Simulation summary

transition-state theory on rev-vdW-DF2//r²SCAN+rVV10 run on bare cubic TaN(100), distorted, aniline adsorbed, 1.54 nm² cell, gas at 10 Pa (remark: not checked against measurements; a structure isn't fully relaxed; its electronic state is in doubt; the ideal slab's distortion is peculiar to this cell) finished: log10(θ) at adsorption-desorption equilibrium for the intact molecule, 250 °C, reactions ignored = 0.0
transition-state theory on optB88-vdW//r²SCAN+rVV10 run on TiN(111) capped with a complete F layer in place of the next N layer, MoO2Cl2 adsorbed, 0.93 nm² slab cell, gas phase at 10 Pa (remark: not checked against measurements; includes a rearrangement of the surface) finished: log10(θ) at adsorption-desorption equilibrium for the intact molecule, 250 °C, reactions ignored = -11.7
transition-state theory on optB88-vdW//r²SCAN+rVV10 run on amorphous HfO2 with 6.7×10¹⁴ OH/cm², H2O adsorbed on a full inhibitor layer of CF3COOH (bound by CF3COOH + OH* → C2O2F3* + H2O; 4.2 per nm²), 1.19 nm² slab cell, gas phase at 10 Pa (remark: r2SCAN+rVV10 missed its lab check on layers' densities and losses; one patch of a glass that a learned potential made) finished: log10(θ) at adsorption-desorption equilibrium for the intact molecule, 250 °C, reactions ignored = -1.4
transition-state theory on rev-vdW-DF2//r²SCAN+rVV10 run on amorphous Al2O3 with 7.2 OH per nm², MoO2Cl2 adsorbed on a full inhibitor layer of (dimethylamino)dimethyl(octyl)silane (bound by SiMe2(nOct)(NMe2) + H* → SiC10H23* + C2H7N; 2.7 per nm²), less one molecule per cell,, 1.11 nm² cell, gas at 10 Pa (remark: not checked against measurements; it binds more strongly between the inhibitors; one patch of a glass that a learned potential made; rates may be too high at low temperature; the slab has a lower form; with estimated vibrations) finished: log10(θ) at adsorption-desorption equilibrium for the intact molecule, 400 °C, reactions ignored = -10.0
transition-state theory on rev-vdW-DF2//r²SCAN+rVV10 run on bare (111) face of copper, bis(ethylcyclopentadienyl)ruthenium adsorbed on a full inhibitor layer of butyl(dimethylamino)dimethylsilane (bound by SiMe2(nBu)(NMe2) → SiC8H20N* + ½ H2; 1.3 per nm²), less one molecule per cell,, 1.48 nm² slab cell, gas phase at 10 Pa (remark: not checked against measurements; with estimated vibrations) finished: log10(θ) at adsorption-desorption equilibrium for the intact molecule, 250 °C, reactions ignored = -6.1
transition-state theory on optB88-vdW//r²SCAN+rVV10 run on Mo(110), with half a layer of O in threefold hollows (2×1), tricarbonyl(trimethylenemethane)ruthenium adsorbed on a full inhibitor layer of (dimethylamino)trimethylsilane (bound by SiMe3(NMe2) → SiC3H9* + C2H6N*; 1.1 per nm²), 1.82 nm² cell, gas at 10 Pa (remark: not checked against measurements; with estimated vibrations) finished: log10(θ) at adsorption-desorption equilibrium for the intact molecule, 250 °C, reactions ignored = -6.8
transition-state theory on r²SCAN+rVV10 run on bare Ru(0001), tris(tert-butoxy)(hydroxy)silane adsorbed on a full inhibitor layer of (dimethylamino)trimethylsilane (bound by SiMe3(NMe2) → SiC5H14N* + ½ H2; 1.9 per nm²), less one molecule per cell,, 1.57 nm² cell, gas at 10 Pa (remark: not checked against measurements; with estimated vibrations) finished: log10(θ) at adsorption-desorption equilibrium for the intact molecule, 250 °C, reactions ignored = -5.4
transition-state theory on rev-vdW-DF2//r²SCAN+rVV10 run on W(110)-(2×1)-O (0.5 ML, threefold hollow sites), HfCl4 adsorbed on a full inhibitor layer of butanethiol (bound by BuSH → C4H9S* + ½ H2; 5.3 per nm²), less one molecule per cell,, 1.70 nm² slab cell, gas phase at 10 Pa (remark: not checked against measurements; the adsorbed precursor has a lower state, perhaps behind a barrier; the reference layer relaxed to a lower form; with estimated vibrations) finished: log10(θ) at adsorption-desorption equilibrium for the intact molecule, 250 °C, reactions ignored = -9.2